First-principles data

r2SCAN predicts that NaYSi2O6 (space group P21/c, monoclinic) has a calculated least direct gap of 5.46 eV.
r2SCAN gives Ti2GaGe3 (space group Amm2, orthorhombic) an elastic constant (C44) of 85.6 GPa, an elastic constant (C55) of 86.7 GPa and an elastic constant (C66) of 117 GPa.
r2SCAN predicts that Li2UZr2Se6 (space group C2/m, monoclinic) has a states at Fermi level with spin-orbit coupling of 0.34 per eV per atom.
r2SCAN gives CaMg2Cu3 (space group P63/mmc, hexagonal) a colour CIELAB (L*) of 87, a colour CIELAB (a*) of 7, a colour CIELAB (b*) of 7 and a colour CIELAB (C*) of 10.
r2SCAN predicts that YScP (space group I4/mmm, tetragonal) has a states at the Fermi level of 1.01 per eV per atom.
r²SCAN+rVV10 predicts that EuLu2Te4 (space group P2/m, monoclinic) has a plasma frequency of 0.48 eV, a rms Fermi velocity of 1.82 ×10⁵ m/s, a resistivity times mean free path of 602 ×10⁻¹⁶ Ω m², a lowest plasma frequency of 0.17 eV, a highest plasma frequency of 0.57 eV and a resistivity times mean free path along best axis of 454 ×10⁻¹⁶ Ω m².
r2SCAN predicts that PtIrO4 (space group I41md, tetragonal) has an energy above hull of 23 meV/atom, a cohesive energy of 4.79 eV/atom, a density of 11.6 g/cm³ and a formation energy with spin-orbit coupling of -0.797 eV/atom.
r2SCAN predicts that Hf5Sn2 (space group Cmcm, orthorhombic) has a mean interband ε2 from 800 to 2500 nm of 33.
r2SCAN gives Ta4SiB (space group P4/mcc, tetragonal) a field gradient Vzz (Ta) of 7.11 ×10²¹ V/m², a field gradient's asymmetry (Ta) of 0.41, a quadrupole coupling size (Ta) of 545 MHz, a highest NQR line (Ta) of 115 MHz, a field gradient Vzz (Si) of 4.04 ×10²¹ V/m² and a field gradient's asymmetry (Si) of 0.00.
r2SCAN gives La2Pt3 (space group Fdd2) a mean Bader basin volume (La) of 20.5 Å³ and a mean Bader basin volume (Pt) of 23.7 Å³.
r²SCAN+rVV10 predicts that RbKAl2Br8 (space group R-3) has a distance to the next valence band of 0.00 eV.
r²SCAN+rVV10 gives KNa2TlI4 (space group P2/m, monoclinic) a nearest neighbours (Na–I) of 3.23 Å, a nearest neighbours (K–I) of 3.47 Å and a nearest neighbours (Tl–I) of 3.47 Å.